crystal & symmetry & system & method & remark & result \\
\hline
m-hafnia & - & complex formed by a lanthanum dopant on a hafnium site and a carbon dopant on an oxygen site, lowest formation energy configuration for each q & r2SCAN & not checked against measurements & defect relaxation volume in charge state -2 at E$_{F}$ = E$_{VBM}$ 21.8 Å³; relaxation volume for q = -2, E$_{F}$ at the CBM 20.0 Å³ \\
4H-silicon carbide & - & complex formed by a nitrogen interstitial and the carbon self-interstitial, lowest formation energy configuration for each q & r2SCAN & not checked against measurements & defect relaxation volume in charge state -1 at E$_{F}$ = E$_{VBM}$ 19.9 Å³; relaxation volume for q = -1, E$_{F}$ at the CBM 19.5 Å³; ∂E^f/∂ε$_{biax}$, (001) plane, tensile ε > 0, q = -1, E$_{F}$ = VBM -549 meV/%; strain sensitivity of the defect formation energy under [100] uniaxial tensile stress, signed minimum over orientations (q = -1, Fermi level at VBM) -421 meV/%; upper limit over orientations of the formation energy vs. tensile strain slope, uniaxial stress along [100], charge -1, Fermi energy at the valence band edge -93 meV/% \\
GaN (gallium nitride) & - & complex formed by a missing gallium atom and a boron dopant on a gallium site, lowest formation energy configuration for each q & DD-r²SCAN & not checked against measurements & defect relaxation volume in charge state -2 at E$_{F}$ = E$_{VBM}$ -9.1 Å³; relaxation volume for q = -2, E$_{F}$ at the CBM -21.1 Å³; ∂E^f/∂ε$_{biax}$, (001) plane, tensile ε > 0, q = -2, E$_{F}$ = VBM 210 meV/%; strain sensitivity of the defect formation energy under [100] uniaxial tensile stress, signed minimum over orientations (q = -2, Fermi level at VBM) 36 meV/%; upper limit over orientations of the formation energy vs. tensile strain slope, uniaxial stress along [100], charge -2, Fermi energy at the valence band edge 93 meV/% \\
zircon-type ZrSiO$_{4}$ & - & complex formed by a hydrogen interstitial and an yttrium dopant on a zirconium site, lowest formation energy configuration for each q & r2SCAN & not checked against measurements & defect relaxation volume for q = 0 9.8 Å³; dE_f/dε for biaxial strain in the (001) plane, tension positive, q = 0 -201 meV/%; strain derivative of the defect formation energy for uniaxial stress along [100] (tensile strain positive), charge state 0, minimum over defect orientations -128 meV/%; strain derivative of the defect formation energy for uniaxial stress along [100] (tensile strain positive), charge state 0, maximum over defect orientations -64 meV/% \\
rhombohedral LaAlO3 & R-3c & Hf on Al's site next to a vacancy of O, in its lowest form at each charge & HSE06 & rough, as the host's stress is far from linear; not checked against measurements & defect relaxation volume in charge state +1 at E$_{F}$ = E$_{VBM}$ 12.5 Å³; relaxation volume for q = +1, E$_{F}$ at the CBM 11.1 Å³; ∂E^f/∂ε$_{biax}$, (001) plane, tensile ε > 0, q = +1, E$_{F}$ = VBM -250 meV/%; strain sensitivity of the defect formation energy under [100] uniaxial tensile stress, signed minimum over orientations (q = +1, Fermi level at VBM) -78 meV/%; upper limit over orientations of the formation energy vs. tensile strain slope, uniaxial stress along [100], charge +1, Fermi energy at the valence band edge -43 meV/% \\
AlN (aluminum nitride) & - & complex formed by a germanium dopant on an aluminum site and a calcium dopant on an aluminum site, lowest formation energy configuration for each q & DD-r²SCAN & the pair may not be bound; not checked against measurements & defect relaxation volume in charge state -2 at E$_{F}$ = E$_{VBM}$ 21.8 Å³; relaxation volume for q = -2, E$_{F}$ at the CBM 7.8 Å³; ∂E^f/∂ε$_{biax}$, (001) plane, tensile ε > 0, q = -2, E$_{F}$ = VBM -558 meV/%; strain sensitivity of the defect formation energy under [100] uniaxial tensile stress, signed minimum over orientations (q = -2, Fermi level at VBM) -208 meV/%; upper limit over orientations of the formation energy vs. tensile strain slope, uniaxial stress along [100], charge -2, Fermi energy at the valence band edge -193 meV/% \\
α-Al2O3 & R-3c & Si on Al's site next to Y on Al's site, in its lowest form at each charge & HSE06 & not checked against measurements & defect relaxation volume in charge state +1 at E$_{F}$ = E$_{VBM}$ 9.7 Å³; relaxation volume for q = +1, E$_{F}$ at the CBM 17.9 Å³; ∂E^f/∂ε$_{biax}$, (001) plane, tensile ε > 0, q = +1, E$_{F}$ = VBM -263 meV/%; formation energy strain slope, uniaxial tension ∥ [100], q = +1, E$_{F}$ − E$_{VBM}$ = 0 -92 meV/% \\
monoclinic ZrO2 & P21/c & Al on Zr's site next to Cl on O's site, in its lowest form at each charge & HSE06 & not checked against measurements & defect relaxation volume in charge state -1 at E$_{F}$ = E$_{VBM}$ 6.2 Å³; relaxation volume for q = -1, E$_{F}$ at the CBM 6.8 Å³ \\
diamond cubic Si & Fd-3m & Au on Si's site next to a vacancy of Si, in its lowest form at each charge & DD-r²SCAN & - & defect relaxation volume in charge state -1 at E$_{F}$ = E$_{VBM}$ -32.1 Å³; relaxation volume for q = -1, E$_{F}$ at the CBM -29.4 Å³; ∂E^f/∂ε$_{biax}$, (001) plane, tensile ε > 0, q = -1, E$_{F}$ = VBM 251 meV/%; strain sensitivity of the defect formation energy under [110] uniaxial tensile stress, signed minimum over orientations (q = -1, Fermi level at VBM) 53 meV/%; upper limit over orientations of the formation energy vs. tensile strain slope, uniaxial stress along [110], charge -1, Fermi energy at the valence band edge 182 meV/% \\
AlAs (aluminum arsenide) & - & complex formed by an oxygen dopant on an arsenic site and a beryllium dopant on an aluminum site, lowest formation energy configuration for each q & HSE06 & not checked against measurements & defect relaxation volume for q = 0 -30.0 Å³; dE_f/dε for biaxial strain in the (001) plane, tension positive, q = 0 149 meV/%; strain derivative of the defect formation energy for uniaxial stress along [110] (tensile strain positive), charge state 0, minimum over defect orientations 23 meV/%; strain derivative of the defect formation energy for uniaxial stress along [110] (tensile strain positive), charge state 0, maximum over defect orientations 123 meV/% \\
GaP (gallium phosphide) & - & complex formed by a missing gallium atom and a tellurium dopant on a phosphorus site, lowest formation energy configuration for each q & r2SCAN & the spin is unsure; not checked against measurements & defect relaxation volume for q = 0 2.6 Å³; lower bound over defect orientations of the formation energy change per unit tensile biaxial strain in the (001) plane, defect charge 0 -16 meV/%; biaxial strain coefficient of the defect formation energy ((001) plane, tensile positive), highest value over all orientations, charge state 0 -16 meV/%; strain derivative of the defect formation energy for uniaxial stress along [110] (tensile strain positive), charge state 0, minimum over defect orientations -18 meV/%; strain derivative of the defect formation energy for uniaxial stress along [110] (tensile strain positive), charge state 0, maximum over defect orientations 2 meV/% \\
cubic calcium fluoride & - & gold interstitial, minimum-energy geometry along the jump path & HSE06 & not checked against measurements & defect relaxation volume in charge state +1 at E$_{F}$ = E$_{VBM}$ 21.4 Å³; relaxation volume for q = +1, E$_{F}$ at the CBM 33.6 Å³ \\
Ge (germanium) & - & complex formed by a fluorine interstitial and antimony on a lattice site, lowest formation energy configuration for each q & HSE06 & - & defect relaxation volume for q = 0 16.5 Å³; dE_f/dε for biaxial strain in the (001) plane, tension positive, q = 0 -97 meV/%; strain derivative of the defect formation energy under uniaxial tension along [110], charge state 0 -47 meV/% \\
CoSi$_{2}$ (cobalt disilicide) & Fm$\bar{3}$m & migration of the oxygen interstitial, at the energy maximum along the 3D migration pathway, 2 Si and 1 Co around O, host Co pushed off regular sites & r2SCAN & rough, from a coarse k-mesh & defect relaxation volume 13.3 Å³ \\
ZnO (zinc oxide) & - & complex formed by a nitrogen dopant on an oxygen site and an aluminum dopant on a zinc site, lowest formation energy configuration for each q & r2SCAN & not checked against measurements & defect relaxation volume for q = 0 -3.2 Å³; dE_f/dε for biaxial strain in the (001) plane, tension positive, q = 0 32 meV/%; strain derivative of the defect formation energy for uniaxial stress along [100] (tensile strain positive), charge state 0, minimum over defect orientations 8 meV/%; strain derivative of the defect formation energy for uniaxial stress along [100] (tensile strain positive), charge state 0, maximum over defect orientations 9 meV/% \\
β-gallium(III) oxide & - & complex formed by a fluorine dopant on an oxygen site and a beryllium dopant on a gallium site, lowest formation energy configuration for each q & r2SCAN & not checked against measurements & defect relaxation volume in charge state +1 at E$_{F}$ = E$_{VBM}$ -5.6 Å³; relaxation volume for q = +1, E$_{F}$ at the CBM 1.6 Å³ \\
GaAs (gallium arsenide) & - & complex formed by a missing gallium atom and a tin dopant on a gallium site, lowest formation energy configuration for each q & r2SCAN & - & defect relaxation volume for q = 0 -3.3 Å³; lower bound over defect orientations of the formation energy change per unit tensile biaxial strain in the (001) plane, defect charge 0 8 meV/%; biaxial strain coefficient of the defect formation energy ((001) plane, tensile positive), highest value over all orientations, charge state 0 35 meV/%; strain derivative of the defect formation energy for uniaxial stress along [110] (tensile strain positive), charge state 0, minimum over defect orientations -14 meV/%; strain derivative of the defect formation energy for uniaxial stress along [110] (tensile strain positive), charge state 0, maximum over defect orientations 34 meV/% \\
θ-tantalum nitride & P$\bar{6}$m2 & complex formed by a missing tantalum atom and a vanadium dopant on a tantalum site, minimum-energy geometry along the jump path & PBEsol & not checked against measurements & defect relaxation volume -7.3 Å³; local moment of the impurity atom 0.5 Bohr magnetons; ΔM$_{tot}$ (defective minus pristine cell) 0.8 Bohr magnetons \\